Compound, Symmetry, Case, Theory, Relative energy E_rel (reference: P4/nbm structure) [meV/atom]
HfZrO4, Pban, -, GGA-PBEsol, -10.67
ordered Hf0.5Ti0.5O2, "P4/nbm, #125", initial Pban structure, MACE-MPA-0+D3(BJ) (machine-learned potential), 0.000
ZrTiS4, P21212, -, GGA-PBE, -119.1